Simulation summary

Ta3B4 (space group Immm, No. 71), single-crystalline, (010) top surface, in-plane current with I ⟂ [100], specularity parameter p = 0 at all surfaces by r2SCAN + a Boltzmann size-effect model (remark: not checked against measurements; its bulk resistivity comes from a calculation that missed its lab check) => 295 K resistivity of a square nanowire, 5 nm × 5 nm cross-section 35.5 μΩ-cm, 295 K resistivity of a square nanowire, 10 nm × 10 nm cross-section 23.3 μΩ-cm, 295 K resistivity of a square nanowire, 20 nm × 20 nm cross-section 17.1 μΩ-cm
a-GaZnO (Ga:Zn = 1:2), Ga atom (bonded to 4 O; 3.57 Å from the defect) at interstitial H (charge -1; as H on metal; nearest metals Zn at 1.6 Å, Zn at 1.6 Å, Ga at 3.0 Å, Zn at 3.5 Å and Zn at 3.6 Å) by DFT (r2SCAN) (remark: not checked against measurements; a learned potential made the glass; usually not the lowest form at this charge; includes a lasting rearrangement of the glass; without the cell's charged background, about 0.2 eV higher per unit of positive charge; with the core hole its sign may differ) => initial-state Ga 1s core-level binding energy shift relative to the Ga average in the defect-free film 0.26 eV, initial-state chemical shift of the Ga 1s XPS binding energy from the same atom's defect-free value 0.17 eV
a-Si3N4 surface at coverages of 4.3 nm⁻² for NH2 and 4.3 nm⁻² for NH, etch step (*N)3Si(NH2) + HF(g) + HF(g) → (*N)3SiF + HF(g) + NH3(g) (HF replacing NH2, with a second HF as the proton's relay), reaction site: Si, initial bonds to N: 1.72, 1.75, 1.77 and 1.77 Å, bond broken: 1.72 Å, cell area: 1.16 nm² by r2SCAN+rVV10 (remark: a proton is already shared or passed in the adsorbed state; one patch of a glass that a learned potential made; one site of one small amorphous model; the saddle covers only a later part of the step; the surface is metastable, as it has a lower form) => ZPE correction to the activation energy from the adsorbed state 0.01 eV
TiSi (space group Pnma, No. 62), neutral silicon vacancy (VSi) by optB86b-vdW on r2SCAN geometries (remark: not checked against measurements) => formation energy referenced to bulk Si 2.80 eV
Ga dangling bond with N_3 back-bonding and an added H, near the SiO2/GaN interface on the polar faces, depth 0.6 Å in the GaN, Ga-polar (0001) face against SiO2, interface 1 by hybrid DFT (HSE06) (remark: one site in one model; a lower structure may be missing; not checked against measurements) => hydrogen binding energy (> 0 if bound) relative to the interstitial 4.8 Å within GaN, E_F at mid-gap of GaN 0.61 eV, binding energy (bound if positive) versus interstitial H at a depth of 4.8 Å in GaN, Fermi energy at the CBM of GaN 2.79 eV
AlN(10-10):F,H (F on each top Al, H on each top N), recoil ejection of AlF from the surface, 14.74 eV of recoil energy imparted along the outward normal to the entire AlF moiety, attached via 3 Al–N bonds with its Al lying 1.56 Å beneath the topmost atom, 0.93 nm² simulation cell, 0 K, single run by r2SCAN molecular dynamics => magnetic moment summed over the atomic spheres of the AlF at 86.9 fs 0.18 Bohr magnetons, magnetic moment summed over the atomic spheres of the AlF at 116.44 fs 0.06 Bohr magnetons
aqueous Ga(OH)2(H2O)-AsH2 + HF reaction (Ga–As cleavage, GaAs cluster model), no further explicit waters, etchant at 1 mol/L, a path on which the metal first binds the new group by PBE0-D3(BJ)/SMD//B3LYP-D4 (remark: this method missed its lab check; the change with temperature is unreliable; the metal has fewer neighbors than in many solids, so may react far more easily than its film; the metal may hold too few waters; ωB97M-V's barriers on metals are below measured ones) => log10 of the Eyring rate constant per bond (s⁻¹) at 80 °C and 1 M etchant 1.3
alpha-quartz SiO2 (space group P3221), Hf on Si's site next to interstitial Cu, charge +2, spin 1/2, about C1 symmetry, nucleus: O with 2 Si at 1.65 to 1.66 Å and 1 Cu at 2.24 Å, 2.24 Å from the atom with the most spin by r2SCAN on HSE06 geometries => spin density integrated over the atom's Voronoi cell 0.039 electrons
SrO (space group Fm-3m, No. 225), (111) slab, Sr atom 1.09 Å below the topmost atom on the O-terminated side of a relaxed 17.9 Å thick (1×1) slab, other side Sr-terminated, cleaved between planes 1.49 Å apart by DFT (r2SCAN) (remark: may depend on the slab's thickness) => outward relaxation relative to the bulk-terminated position 0.11 Å, lateral atomic relaxation from the bulk-truncated position 0.00 Å, net Bader charge 1.56 e, closest Sr-O contact 2.373 Å, magnetic moment on the atom 0.01 Bohr magnetons
Ge4Se3S (space group P-1), interstitial N, an ordered alloy, with the pure elements as reservoirs by rev-vdW-DF2 with HSE06 band edges (remark: a lower state may be missing; not checked against measurements) => defect formation energy at mid-gap 2.06 eV, equilibrium charge state for a mid-gap Fermi level -1 e
an As vacancy near the interface of Al2O3 on As-terminated GaAs(001), 9.4 Å into the GaAs from interface 1, the upper As-terminated (001) face of GaAs against Al2O3, at a site bonded to 4 Ga by hybrid DFT (HSE06) (remark: one site in one model; the defect moves or rebonds away from this site; not converged with the cell's size; this method missed its lab check) => -1/-3 trap level above the GaAs valence band edge 0.96 eV, distance below the GaAs CBM of the Fermi level at which charge states -1 and -3 have equal formation energy 0.29 eV, thermodynamic transition level ε(-1/-3) relative to the valence band maximum of amorphous Al2O3 4.88 eV, energy from the -1/-3 transition level up to the amorphous Al2O3 CBM 0.56 eV
rhombohedral LaAlO3, fluorine–calcium complex (FO–CaLa), lowest formation energy configuration for each q by DFT (r2SCAN) (remark: rough, as the host's stress is far from linear; depends on the cell's size; not checked against measurements) => relaxation volume in charge state 0 -1.9 Å^3, slope of the defect formation energy versus biaxial strain in the (001) plane (tensile positive) for charge state 0 180 meV/%, strain derivative of the defect formation energy for uniaxial stress along [100] (tensile strain positive), charge state 0, minimum over defect orientations 38 meV/%, highest slope of formation energy vs. tensile strain among defect orientations, uniaxial stress along [100], charge 0 45 meV/%
V_O with added F near the a-HfO2/a-SiO2 interface, 2.7 Å from interface 1 on the amorphous HfO2 side by hybrid DFT (HSE06) (remark: one site in one model; a metastable level; the glass itself may hold the carrier; includes a wider rearrangement of the stack; this method missed its lab check) => thermodynamic transition level ε(0/-1) relative to the valence band maximum of amorphous HfO2 4.72 eV
a-InZnO (In:Zn = 1:1), O atom (bonded to 3 In and 1 Zn; to 2 In and 1 Zn without the defect; 3.73 Å from the defect) at an O vacancy holding one H (charge +1; as H on metal; the missing O was bonded to 1 In and 3 Zn; nearest metals Zn at 2.0 Å, In at 2.2 Å, Zn at 2.3 Å, In at 3.0 Å and Zn at 3.1 Å) by DFT (r2SCAN) (remark: not checked against measurements; a learned potential made the glass; includes a lasting rearrangement of the glass; without the cell's charged background, about 0.2 eV higher per unit of positive charge; with the core hole its sign may differ) => initial-state O 1s core-level binding energy shift relative to the O average in the defect-free film 0.25 eV, initial-state chemical shift of the O 1s XPS binding energy from the same atom's defect-free value 0.17 eV
diffusion of the interstitial F along the coincidence interface of Al3Sc(111) with Ti-terminated TiN(111), matched at 1:4 surface cells, rotated by 0°, TiN strained by -3.4% and -3.4% by DFT (r2SCAN) (remark: this method missed its lab check; an idealized interface) => E_segr vs the same defect in bulk Al3Sc (<0 = bound) -0.72 eV
SiH3SiH2SiH2 adsorbate on the CoSi(100) slab with mixed Co–Si termination and a pre-existing adlayer of 3.4 CH2CHCH2 units per nm², simulation cell of 1.17 nm² in the surface plane by RPBE//rev-vdW-DF2 (remark: the same calculation in rev-vdW-DF2 missed its lab check on clean surfaces; the layer rearranges into a higher form than its reference, and a lower one may exist) => formation energy referenced to gas-phase SiH4 and H2 0.68 eV